| compound | space group | system | method | remark | result |
|---|---|---|---|---|---|
| CaBi2 (001) | Cmcm, orthorhombic | thickness t = 9.0 Å | PBE | - | E_vac − E_F 3.59 eV |
| Al7Ga2P3As6 | Cm, monoclinic | - | PET-MAD-S 1.6 (machine-learned potential) | - | speed of sound (longitudinal, polycrystalline) 5.894 km/s; transverse acoustic velocity v_T in polycrystalline form 3.395 km/s; Debye temperature Θ_D from the average sound velocity 400.2 K |
| GaAlN2 (100) | P-4m2, tetragonal | thickness t = 11.0 Å | LDA | - | electron affinity 3.92 eV |
| ZnTlGaO4 | R3m, rhombohedral | gold atom occupying a zinc lattice site (AuZn), 1/4 substitution | PBE | doubtful | M_tot per cell 0.408 Bohr magnetons; maximum spin magnetic moment on a single atom 0.183 Bohr magnetons |